Formula & Symmetry & Method & θ$_D$ from the mean sound velocity [K] \\
\hline
orthorhombic B$_2$NP & Pmc2$_1$ & PET-OMat-S (machine-learned potential) & 1295 \\
monoclinic TaTi$_3$Si$_4$ & Pm & GGA-PBEsol & 560.1 \\
orthorhombic Sr$_2$MgGa$_7$ & C222 & PET-MAD-S 1.6 (machine-learned potential) & 296.0 \\
rhombohedral Pb$_3$SnO$_6$ & R$\bar{3}$ & GGA-PBEsol & 311.8 \\
tetragonal BaMnSn & P4/nmm & PET-OMat-S (machine-learned potential) & 174.2 \\
monoclinic Sn$_2$SiGe$_3$ & Cm & PET-MAD-S 1.6 (machine-learned potential) & 278.6 \\
MgLu2Zn & P4/mmm & HSE & 209.5 \\
tetragonal SrAg$_2$S$_2$ & I4$_1$/amd & GGA-PBEsol & 211.8 \\
orthorhombic Ir$_2$PdMg$_3$ & Cmmm & HSE & 355.6 \\
I4BrF3 & Imm2 & PBEsol+D3 & 132.0 \\
In2AlNAs2 & P3m1 & HSE & 294.2 \\
rhombohedral MgZr$_2$N & R3m & GGA-PBEsol & 402.6 \\
monoclinic MnFe$_2$S$_4$ & C2/m & SevenNet-0 (machine-learned potential) & 585.6 \\
tetragonal Rh$_2$CuAl & P4/mmm & HSE & 428.9 \\
orthorhombic La$_2$Cu$_2$In & Immm & GGA-PBEsol & 193.9 \\
monoclinic Nb$_2$Ti$_2$CN$_3$ & Pm & GGA-PBEsol & 749.1 \\
orthorhombic Ni$_6$SbAs & Cmmm & GGA-PBEsol & 310.3 \\
rhombohedral Li$_2$TlSbBr$_6$ & R$\bar{3}$ & GGA-PBEsol & 141.7 \\
monoclinic calcium metaniobate & C2/m & GGA-PBEsol & 469.2 \\
tetragonal CsRb$_2$ReO$_4$ & I$\bar{4}$ & GGA-PBEsol & 178.9 \\
rhombohedral MgZn$_4$O$_5$ & R3m & GGA-PBEsol & 414.6 \\
rhombohedral Sc$_2$AsO & R$\bar{3}$m & GGA-PBEsol & 492.4 \\
orthorhombic Al$_4$P$_2$AsSb & Amm2 & PET-OMat-S+D3(BJ) (machine-learned potential) & 388.2 \\
GaAl2PSb2 & Imm2 & PET-MAD-S 1.6 (machine-learned potential) & 312.7 \\